DFT results

Q: What does SevenNet-0 (machine-learned potential) give for CsSi (space group Cmcm)?
A: The formation energy from the elements is 0.02 eV atom⁻¹.